Calculations on AlB2P2Sb [P3m1, trigonal] with r2SCAN meta-GGA yield a conduction-band effective mass of 0.36 m_0. With HSE06+D3(BJ), we obtain for C12H8AgN5Se3 [C2] (remark: doubtful) a conduction-band effective mass of 0.79 m_0. Calculations on H4PbPCl3 [R3] with GGA-PBEsol yield a conduction-band effective mass of 0.34 m_0. With r²SCAN+D3(BJ), we obtain for C6H14O5 [C2, monoclinic] (at 3 GPa) (remark: doubtful) a conduction-band effective mass of 3.22 m_0. With AM05, we obtain for Y3AlO6 [R3, rhombohedral] (at 3 GPa) a conduction-band effective mass of 0.61 m_0. With rev-vdW-DF2, we obtain for SeS [P1, triclinic] (remark: doubtful: it relaxed to a cell whose proportions differ from the given one's by over 8%) a conduction-band effective mass of 0.26 m_0. With r²SCAN+D3(BJ), we obtain for C8H12 [C2/c] (at 4 GPa) a conduction-band effective mass of 1.08 m_0. Calculations on Mg3Ga2O6 [R3m, rhombohedral] with LMBJ yield a conduction-band effective mass of 0.42 m_0. Calculations on Li2CaPbCl6 [R3, rhombohedral] with GGA-PBEsol yield a conduction-band effective mass of 1.07 m_0. Calculations on Ge2Bi2Te5 [Cm, monoclinic] with r2SCAN meta-GGA (remark: doubtful: the gap is so narrow that the bands may be inverted) yield a conduction-band effective mass of 0.10 m_0. With rMS-RPBEl, we obtain for cytosine monohydrate (C4H7N3O2) (remark: doubtful) a conduction-band effective mass of 8.53 m_0. Calculations on Xe [Fm-3m, cubic] (at 4 GPa) with DFT-LDA yield a conduction-band effective mass of 0.41 m_0. Calculations on Pb3STe2 [Immm, orthorhombic] (+1.5% (010) biaxial strain) with HSE06 hybrid DFT (remark: doubtful) yield a conduction-band effective mass of 0.16 m_0. Calculations on Zn2P2O7 [P21/c, monoclinic] with SCAN yield a conduction-band effective mass of 0.43 m_0. With r2SCAN meta-GGA, we obtain for RbCaSbI6 [P312] a conduction-band effective mass of 1.15 m_0. Calculations on CrFCl2 [Immm] (+1% biaxial strain in the (001) plane) with TASK (remark: doubtful) yield a conduction-band effective mass of 1.12 m_0. Calculations on K4HF3 [Pm-3m, cubic] with MN12-L yield a conduction-band effective mass of 1.41 m_0. Calculations on C6H6INO [P21, monoclinic] with rVV10 (remark: doubtful) yield a conduction-band effective mass of 4.26 m_0. Calculations on GaS [R-3m, rhombohedral] with TASK (remark: doubtful) yield a conduction-band effective mass of 0.57 m_0. Calculations on C10H12N2Te4 [P-1, triclinic] with HSE06+D3(BJ) (remark: doubtful) yield a conduction-band effective mass of 2.25 m_0. Calculations on K2PdHg2Cl8 [C2/m] (+3% biaxial strain in the (100) plane) with GGA-PBEsol (remark: doubtful) yield a conduction-band effective mass of 1.41 m_0. Calculations on Si2H8N2 [P21/c, monoclinic] (at 2 GPa) with HSE06+D3 yield a conduction-band effective mass of 0.59 m_0. Calculations on Ta2MoO8 [Cmm2, orthorhombic] with GGA-PBEsol yield a conduction-band effective mass of 0.64 m_0. Calculations on SnCl3Br [Pmn21, orthorhombic] with PBEsol+D3(BJ) yield a conduction-band effective mass of 0.92 m_0. With GGA-PBEsol, we obtain for Mg2Zn2SSe3 [R3m, rhombohedral] (in the unit cell of Cd2Zn2SSe3) a conduction-band effective mass of 0.15 m_0. With mTASK, we obtain for LiNbO2 [P63/mmc, hexagonal] a conduction-band effective mass of 1.57 m_0. Calculations on Li4OBr2 [I4/mmm, tetragonal] ((110) biaxial strain, ε∥ = +2%, ε⊥ = 0) with r2SCAN meta-GGA yield a conduction-band effective mass of 0.45 m_0. Calculations on ScCuP2Se6 [P-31c, trigonal] with rev-vdW-DF2 (remark: doubtful: the result may have an error that comes from the set-up or the analysis) yield a conduction-band effective mass of 1.56 m_0. With GLLB-SC, we obtain for Hf2CN4 [P-3m1, trigonal] a conduction-band effective mass of 0.90 m_0. Calculations on CH4N2Se [Pmc21, orthorhombic] with HSE06+D3 yield a conduction-band effective mass of 1.76 m_0. With WC, we obtain for TlCu2InCl6 [R-3, rhombohedral] a conduction-band effective mass of 0.45 m_0. With AK13, we obtain for NaYIn2I6 [R3, rhombohedral] (remark: doubtful) a conduction-band effective mass of 2.90 m_0.